Simulation summary

r2SCAN meta-GGA gives Y2PdPtAu2Ag2 in C222 a longitudinal sound speed in the polycrystalline material of 3.676 km s⁻¹, a shear sound speed (polycrystalline) of 1.690 km s⁻¹ and a ΘD (elastic) of 213.5 K. PET-OMAD-S (machine-learned potential) gives HfAlSi in Fdd2 a bulk modulus K of 119 GPa. MN15 gives BaPb3S4 in Cmmm a calculated Eg of 2.7 eV. PET-MAD-S 1.6 (machine-learned potential) predicts that MgRuTe in F-43m has a bulk modulus K of 95 GPa. r2SCAN meta-GGA gives ZrSnO4 in I-4m2 a ΔHf of -2.8 eV per atom. r2SCAN meta-GGA predicts that ScZrNi2 in P4/mmm has an average DOS within approximately ±0.2 eV of the Fermi level of 0.859 states/eV per atom, a Fermi-surface average of vF of 4.218 10⁵ m/s, a ħω_p (directional average) of 5.452 eV, a Drude ħω_p (ab-plane component) of 5.540 eV, a ħω_p,c of 5.271 eV and a ⟨ρλ⟩ (orientational average) of 7.844 10⁻¹⁶ Ω m². GGA-PBEsol gives IrCuGaAl in Cmme an average DOS within approximately ±0.2 eV of the Fermi level of 0.089 states/eV per atom, a Hill shear modulus of 89.30 GPa, a Young's modulus E in the Hill approximation of 231.7 GPa, a polycrystalline Poisson's ratio ν (Hill average) of 0.297, a longitudinal sound speed in the polycrystalline material of 5.307 km s⁻¹ and a shear sound speed (polycrystalline) of 2.850 km s⁻¹. AM05 predicts that TiPt2Al in Fm-3m has a cell volume per atom of 15 Å³/atom.